Within r2SCAN, Pd_Cu at the (211) twin boundary in θ-CuAl2 (replacing Cu at the most open boundary site, coverage of one solute atom per 0.74 nm²) (remark: not checked against measurements) is found to have an impurity segregation energy with respect to a substitutional lattice site in bulk CuAl2 (negative if bound) of -0.12 eV.

S substitution for Al at the Al-terminated θ-CuAl2(001) ∥ N-terminated WC-type TaN(0001) CSL interface (Γ = 1/1.08 atoms/nm², 3:15 interface supercell, twisted by 15°, TaN lattice strained 0.1% and -3.7%) was studied in r2SCAN (remark: not checked against measurements; an idealized interface, with no sites tried inside the TaN; the solute relaxes over 1 Å off that site), where its E_seg at the most stable segregation site, relative to a substitutional site in bulk CuAl2 (negative if bound) equals -1.23 eV.

Ti substituting for Cu at the coincidence interface of Al-terminated θ-CuAl2(001) with two sheets of graphene (interfacial area of 1.08 nm² per solute, 3:20 surface-cell matching, rotated 15°, strains of 3.5% and -0.4% applied to the graphene) was studied in rev-vdW-DF2 (remark: not checked against measurements; an idealized interface, with no sites tried inside the graphene; may depend strongly on the coverage), where its E_seg at the most stable segregation site, relative to a substitutional site in bulk CuAl2 (negative if bound) equals -0.07 eV.